{"formula": "buckled-dimer Si₀.₅Ge₀.₅(100)p(2×2) surface without adsorbates", "case": "C atom (bonded to H and 2 C, and to Si of the surface) of intact adsorbed Ru(EtCp)2, adsorbed at an areal density of 0.82/nm²", "xc": "r²SCAN ΔSCF on r²SCAN+rVV10 geometries", "remark": "not checked against measurements; one random arrangement of the alloy; partly dissociated, with a bond stretched by over 18%", "core-level C 1s binding-energy shift (relative to C bonded to H, 2 C and Ru in gaseous Ru(EtCp)2, 1.43, 1.43 and 2.18 Å from its heavy neighbours) [eV]": -0.42, "initial-state part of the C 1s shift (relative to C bonded to H, 2 C and Ru in gaseous Ru(EtCp)2, 1.43, 1.43 and 2.18 Å from its heavy neighbours) [eV]": 1.16, "final-state (screening) part of the C 1s shift (relative to C bonded to H, 2 C and Ru in gaseous Ru(EtCp)2, 1.43, 1.43 and 2.18 Å from its heavy neighbours) [eV]": -1.58}
{"formula": "uncovered (0001) face of ruthenium", "case": "band of the antisymmetric In-C stretch of CH3 bonded to In (one mode per cell) at the reacting site after the step InMe3 → InMe2* + Me*, in-plane cell area of 1.0 nm²", "xc": "DFT (PBEsol)", "remark": "the product may have lower forms", "bond length averaged over the stretching bonds [Å]": 2.181}
{"formula": "gaseous Ge(O)H2", "case": "name: dihydridooxogermanium", "xc": "G0W0@ωB97X-D3(BJ)//ωB97X-D3(BJ)", "ionization energy of occupied level 1, counted from the highest, degenerate levels grouped [eV]": 10.4, "ionization energy of occupied level 2, counted from the highest, degenerate levels grouped [eV]": 11.1, "ionization energy of occupied level 3, counted from the highest, degenerate levels grouped [eV]": 12.4, "ionization energy of occupied level 4, counted from the highest, degenerate levels grouped [eV]": 14.0, "ionization energy of occupied level 5, counted from the highest, degenerate levels grouped [eV]": 18.4}
{"formula": "gas-phase protolysis Pt(MeCp)(CH3)F2 + HF → Pt(MeCp)F3 + CH4", "xc": "r²SCAN-D4//ωB97X-D3(BJ)", "remark": "the same calculation in ωB97M-V missed its lab check on activation energies", "Δ‡H at 298 K (singlet PES, referenced to separated reactants) [kJ/mol]": 120.6}
{"formula": "reaction IrCp(CO)2* → Ir(CO)2* + (Cp)* on Ir(211) precovered with 7.7 NH per nm²", "case": "in-plane cell area 1.82 nm²", "xc": "rev-vdW-DF2", "remark": "the barrier may be too high, as the path starts above the reactants' lowest state", "Ir-C bond length in the transition state (breaking bond) [Å]": 2.64, "magnitude of the imaginary vibrational wavenumber at the saddle point, slab kept rigid [cm⁻¹]": 80, "net adsorbate charge at the transition state from Bader analysis [e]": -0.48, "change in forward activation energy on including zero-point energy [eV]": -0.05}
{"formula": "perovskite BaZrO3 with 1 Cd for Ba in 8 formula units", "case": "stress-free, space group Pm, pseudocubic axes a ≤ b ≤ c, single domain at 0 K and fixed strain", "xc": "r²SCAN+rVV10 with PBEsol's Born charges and ε∞", "remark": "this method missed its lab check; the cell is polar, so this may be a frozen ferroelectric's response", "avg. static dielectric constant κ": 37.8, "static relative permittivity along the a axis": 39.7, "zero-frequency dielectric constant for E ∥ b": 35.7, "static permittivity ε_c": 38.0}
{"formula": "amorphous 5:1:6 indium-gallium-zinc oxide", "case": "In atom (with a share of the trapped electrons; neighbours O at 2.09, 2.25 and 2.32 Å; H at 2.21 Å; nearest metal In at 2.88 Å; 1.92 Å from the defect) at an O vacancy with one H 2.5 Å away (charge -1; as H on metal; the missing O was bonded to 3 In; the metals nearest to the vacant site are In at 1.9 Å, In at 2.2 Å, In at 2.4 Å, In at 2.5 Å and Ga at 3.6 Å)", "xc": "r2SCAN meta-GGA", "remark": "such values missed their lab check, which had only other elements; a learned potential made the glass; it may ionize in a larger cell; metals trap two of the electrons, and in HSE06 such forms are almost never as stable as charge +1; includes a lasting rearrangement of the glass", "¹¹⁵In quadrupolar coupling constant C_Q [MHz]": -372, "asymmetry parameter η of the electric field gradient tensor": 0.52}
{"formula": "orthorhombic (Pca2_1) Hf₀.₅Zr₀.₅O₂(001) ferroelectric capacitor with N-terminated TiN(111) electrodes at zero bias", "case": "8-cation-layer single-domain film, chemically ordered alloy, rock-salt TiN electrodes strained to match it, abrupt interfaces, polarization relative to cubic fluorite, H-enriched top interface (1/2 atom added per outermost cation), polarized toward the top electrode", "xc": "r²SCAN+rVV10", "remark": "not checked against measurements; an electrode reconstructed; an electrode reconstructed in the reference capacitor", "top-contact Schottky barrier for electrons minus that of the stoichiometric contact [eV]": -0.33}
{"formula": "amorphous 3:1:2 indium-gallium-zinc oxide", "case": "O atom (bonded to 3 In and 1 Zn; 2.91 Å from the defect) at interstitial H (charge -1; as a hydroxyl; nearest metals Ga at 2.3 Å, Zn at 2.6 Å, In at 2.7 Å, Ga at 2.8 Å and In at 2.8 Å)", "xc": "r2SCAN meta-GGA", "remark": "not checked against measurements; a learned potential made the glass; it may ionize in a larger cell; metals trap two of the electrons, and in HSE06 such forms are almost never as stable as charge +1; without the cell's charged background, about 0.2 eV higher per unit of positive charge; with the core hole its sign may differ", "initial-state ΔBE(O 1s) vs. the O mean in the defect-free film [eV]": 0.16, "ΔE_B(O 1s, initial state) with respect to the same site in the defect-free cell [eV]": -0.06}
{"formula": "initially clean In₀.₅Ga₀.₅As(110) after adsorption of 2.7 Cl atoms per nm²", "case": "surface area of 1.46 nm² per cell", "xc": "r²SCAN+rVV10", "remark": "a rebuilt layer, which a real surface needn't reach; the alloy is an ordered stand-in", "mean Bader charge before modification of surface In bonded to 1 Cl of the added atoms [e]": 0.79, "mean Bader charge of surface In bonded to 1 added Cl, after modification [e]": 0.96, "avg. In-As back bond length, surface before modification, intact bonds, surface In with 1 added Cl [Å]": 2.636, "d_bb(In–As), mean over intact back bonds, after modification, surface In bonded to 1 added Cl [Å]": 2.584}
{"formula": "ZrO₂ in the polar orthorhombic Pca2_1 structure with S substituted on 3.12% of the anion sites", "case": "zero stress, Zr₃₂O₆₂S₂ supercell, homogeneous switching with the polar and spacer layers exchanging roles", "xc": "HSE06 on r²SCAN+rVV10 geometries", "computed band-gap energy (at the transition state) [eV]": 3.7}
{"formula": "alpha-quartz silicon dioxide", "sg": "#154", "case": "Ga–Li defect pair (Ga(Si)–Liᵢ), charge +1, spin 1/2, about C1 symmetry, nucleus: Si with 4 O at 1.59 to 1.70 Å, 1.7 Å from the atom with the most spin", "xc": "r²SCAN on HSE06 geometries", "remark": "HSE06, which gave the structure, may spread the hole too far", "Voronoi spin population of the atom [electrons]": -0.016}
{"formula": "amorphous gallium zinc oxide with an atomic Ga:Zn ratio of 1:2", "case": "Zn atom (bonded to 4 O at 1.96 to 2.01 Å), pristine structure from quench run 3", "xc": "HSE06 on r²SCAN geometries", "remark": "such values missed their lab check; a learned potential made the glass; the sign means little, as η is near 1", "QCC C_Q for Zn-67 [MHz]": -4.6}
{"formula": "the reaction CH2C(CH2)NH* → CH2C(CH2)N* + H* on Al-terminated NiAl(100)", "xc": "rev-vdW-DF2", "remark": "this method missed its lab check", "reaction barrier measured from the adsorbed reactant [eV]": 1.24}
{"formula": "reaction Mo(CH2CHCH2)Cp(CO)2* → MoCp(CO)2* + CH2CHCH2* on Mo(110) precovered with 4.6 O per nm²", "case": "in-plane cell area 1.75 nm²", "xc": "optB88-vdW//rev-vdW-DF2", "remark": "the same calculation in rev-vdW-DF2 missed its lab check on clean surfaces' barriers; any barrier to entering the layer is left out", "E_a,app (from the gas-phase reactant) [eV]": -4.04}
{"formula": "zinc-blende gallium(III) arsenide", "case": "O–Sn defect pair (O(As)–Sn(Ga)), energetically preferred configuration in each charge state", "xc": "r2SCAN meta-GGA", "defect relaxation volume for q = 0 [Å3]": -10.3, "formation energy sensitivity to equibiaxial tensile strain in the (001) plane for the defect with charge 0, ∂E_form/∂ε [meV/%]": 54, "strain derivative of the defect formation energy for uniaxial stress along [110] (tensile strain positive), charge state 0, minimum over defect orientations [meV/%]": -25, "strain derivative of the defect formation energy for uniaxial stress along [110] (tensile strain positive), charge state 0, maximum over defect orientations [meV/%]": 77}
{"formula": "gas-phase insertion Ti(N(CH3)2)2Cl2 + SiCl2 → Ti(N(CH3)2)2(SiCl3)Cl", "xc": "transition-state theory with Eckart tunneling on ωB97M-V//ωB97X-D3(BJ)", "remark": "this method missed its lab check on rates; overstated, as the saddle lies below the reactants; may be far slower at low pressure", "log10 k_HPL at 100 °C (k in cm³/molecule/s)": -11.5, "log10 k_HPL at 200 °C (k in cm³/molecule/s)": -12.4, "log10 k_HPL at 300 °C (k in cm³/molecule/s)": -13.0, "log10 k_HPL at 400 °C (k in cm³/molecule/s)": -13.4}
{"formula": "amorphous 2:1:3 indium-gallium-zinc oxide", "case": "Zn atom (with a share of the trapped electrons; neighbours O at 2.01, 2.04 and 2.14 Å; nearest metal In at 2.67 Å; 4.14 Å from the defect) at an O vacancy holding one H (charge -1; as H on metal; the missing O was bonded to 3 In; nearest metals In at 2.1 Å, In at 2.6 Å, In at 2.6 Å, Ga at 2.6 Å and Ga at 3.1 Å)", "xc": "r2SCAN meta-GGA", "remark": "such values missed their lab check; a learned potential made the glass; the structure isn't a minimum in HSE06; it may ionize in a larger cell; metals trap two of the electrons, and in HSE06 such forms are almost never as stable as charge +1; the sign means little, as η is near 1", "QCC C_Q for Zn-67 [MHz]": 12.2, "asymmetry parameter η of the electric field gradient tensor": 0.88}
{"formula": "solid Cr(C9H21OSi)4 (C9H21OSi has SMILES CC(C)(C)[Si](C)([O-])C(C)(C)C)", "case": "molecular solid, space group C2/c, 2 f.u. per primitive cell, ordered approximation to the disordered crystal", "xc": "rev-vdW-DF2", "average Cr–O bond length [Å]": 1.776, "shortest H···H contact between neighboring molecules [Å]": 2.19, "shortest non-bonded C...H distance between molecules [Å]": 2.81, "shortest C···C contact between neighboring molecules [Å]": 3.71}
{"formula": "alpha-aluminum oxide", "sg": "#167", "case": "F–Hf defect pair (F(O)–Hf(Al)), charge +1, spin 1/2, about C1 symmetry, nucleus: Al with 6 O at 1.81 to 1.99 Å, 3.55 Å from the atom with the most spin", "xc": "DD-PBE0 on HSE06 geometries", "remark": "the isotropic part lacks core polarization", "²⁷Al Fermi contact coupling A_iso [MHz]": 20.0, "axial part b of the aluminum-27 hyperfine interaction (A∥ = A_iso + 2b) [MHz]": 1.29}
{"formula": "hydroxylated monoclinic ZrO2(-111), with 4.5 bridging OH per nm²", "case": "surface O atom (bonded to Zr, and to Zr of the adsorbate; accepting an H bond from O; 0.3 Å above the adsorbate-free surface's top heavy atom) beside the adsorbed product of the step O-Zr(C5H5)(NMe2)2* → O-Zr(C5H5)(NMeCH2)* + HNMe2 (earlier: ZrCp(NMe2)3 binds at O-H and loses NMe2 as HNMe2), coverage 0.75 per nm²", "xc": "PBEsol ΔSCF on r²SCAN+rVV10 geometries", "remark": "its lab check passed, but had no case like this; the product may have lower forms", "O 1s core-level binding energy (CLBE, from the surface's pre-adsorption vacuum level, aligned to one measured peak) [eV]": 534.18, "O 1s relative binding energy (substrate line set to zero) [eV]": -0.65}
{"formula": "ZrCl₄ on β-Si₃N₄(0001) (6.0 Cl/nm², 6.0 NH/nm²)", "case": "not dissociated, surface concentration 0.67E14 cm-2", "xc": "RPBE-D3//r²SCAN+rVV10", "remark": "not checked against measurements", "adsorption energy E_ads (negative = exothermic) [eV]": -0.33}
{"formula": "amorphous 1:1:2 indium-gallium-zinc oxide", "case": "O atom (bonded to 1 In and 2 Zn; 1.73 Å from the defect) at interstitial H (charge +1; as a hydroxyl; nearest metals Zn at 2.5 Å, Zn at 2.5 Å, In at 2.7 Å, In at 2.7 Å and In at 2.7 Å)", "xc": "r2SCAN meta-GGA", "remark": "such values missed their lab check; a learned potential made the glass; includes a lasting rearrangement of the glass", "¹⁷O NMR quadrupolar coupling parameter C_Q [MHz]": 3.74, "asymmetry parameter η of the electric field gradient tensor": 0.15}
{"formula": "the gas-phase ligand exchange Ir(hfac)(CO)2 + BH3 → IrH(CO)2 + BH2OC(CF3)(CHC(CF3)(O))", "case": "hfac: hexafluoroacetylacetonate", "xc": "ωB97M-V//ωB97X-D3(BJ)", "κ_Eck at 100 °C for the highest-lying TS": 1, "κ_Eck at 200 °C for the highest-lying TS": 1, "κ_Eck at 300 °C for the highest-lying TS": 1, "κ_Eck at 400 °C for the highest-lying TS": 1}